Formula & System & Theory & Remark & Result \\
\hline
a free-standing (001) film of 6 cation layers cut from antipolar orthorhombic (Pbca) Hf0.5Zr0.5O2 & indexed on a 10.0 × 5.2 × 5.1 Å cell, Hf and Zr in alternate planes, at -1.5% biaxial strain, bare & one-shot HSE06 on r2SCAN+rVV10 orbitals and geometries & not checked against measurements & surface energy σ (mean of both faces, relative to the equally strained crystal) 1.7 J m-2; E$_{rel}$ (ref. bulk m-phase, P21/c, at zero strain) 528.2 meV per cation; energy of the corresponding bulk at the same strain with respect to unstrained monoclinic (P21/c) bulk 76.8 meV per cation \\
otherwise H-covered Si(001)-2×1 with rebonded SB steps & reaction GeH3SiH3(g) → GeH3* + SiH3* (dissociative adsorption) at two neighbouring rebonded atoms at a step's foot (bare Si and bare Si), 4.73 nm² cell & transition-state theory on rev-vdW-DF2//r2SCAN+rVV10 & r2SCAN+rVV10 missed its lab check on barriers & base-10 logarithm of the rate constant (s⁻¹) at 800 °C, with the adsorbed state as the initial state 11.2; base-10 logarithm of the rate constant (s⁻¹) at 1000 °C, with the adsorbed state as the initial state 11.3 \\
reaction Al(N(CH3)2)(Me-amd)* → Al(Me-amd)* + N(CH3)2* on Al-terminated RuAl(100) & Me-amd: N,N'-dimethylacetamidinate & harmonic transition-state theory on RPBE//rev-vdW-DF2 & - & 200 °C forward rate constant, log10(k/s⁻¹) 5.4; 300 °C forward rate constant, log10(k/s⁻¹) 6.9; 400 °C forward rate constant, log10(k/s⁻¹) 8.0; log10 of the reverse reaction rate per site in s⁻¹ at unit coverages and 300 °C 9.4 \\
the gas-phase reaction SeH(CF3) → SeH + CF3 & - & a collision-limit estimate on r2SCAN-D4//PBE0-D3(BJ) & not checked against measurements & upper bound on log10(k∞/s⁻¹) at 200 °C -10.5; upper bound on log10(k∞/s⁻¹) at 300 °C -5.7; upper bound on log10(k∞/s⁻¹) at 400 °C -2.3 \\
a-SiO$_{2}$ surface at a coverage of 4.1 OH/nm² & band of the antisymmetric C-H stretch of CH3 bonded to N (the 2nd highest in wavenumber of 3 such; one mode per cell) at the reacting site after the step O-H* + O-Hf(C5H5)(NMe2)2* → (O)2Hf(C5H5)(NMe2)* + HNMe2 (earlier: HfCp(NMe2)3 binds at O-H and loses NMe2 as HNMe2), 1.5 nm² surface cell & DFT-PBEsol & one small patch, and a learned potential made the glass; the product may have lower forms & average length of the stretching bonds 1.107 angstrom \\
parallel bilayer of SnSe2 on ZrSe2 midway between AbC AbC and AbC BcA stacking & stacking sequence read from the bottom up, capital letters denote anions, lattice-matched by strain & DFT (LDA) & not checked against measurements & ΔE relative to AbC AbC stacking 31.76 meV per unit cell; vdW gap d$_{vdW}$ (atomic plane to atomic plane) 2.965 angstrom; electrostatic potential step Δφ across the slab (vacuum above minus below) -10.3 mV \\
amorphous In-Ga-Zn-O (In:Ga:Zn = 3:1:1) & O atom (bonded to 4 In; 3.38 Å from the defect) at interstitial H (charge -1; as H on metal; nearest metals In at 1.8 Å, Ga at 1.8 Å, In at 3.1 Å, Ga at 3.1 Å and In at 3.4 Å) & DFT-r2SCAN & not checked against measurements; a learned potential made the glass; usually not the lowest form at this charge; without the cell's charged background, about 0.2 eV higher per unit of positive charge; with the core hole its sign may differ & O 1s XPS binding energy shift (initial-state approximation) referenced to the mean of all O sites in the defect-free film -0.54 eV; initial-state O 1s core-level shift (CLS) from the same atom's binding energy in the pristine structure -0.05 eV \\
reaction 3 Al(CH3CH(CH2)CH3)3(g) + Cu(P(CH3)3)(acac)(g) → CuAl2(s) + Al(CH3CH(CH2)CH3)2(acac)(g) + 7 CH3C(CH2)CH3(g) + P(CH3)3(g) + 7/2 H2(g) & acac: acetylacetonate & rev-vdW-DF2 & this method missed its lab check, putting depositions too far uphill & reaction energy (electronic) 2.03 eV; ΔG at 200 °C with each gas at 1 bar -4.77 eV; ΔG at 300 °C with each gas at 1 bar -5.97 eV; ΔG at 400 °C with each gas at 1 bar -7.17 eV \\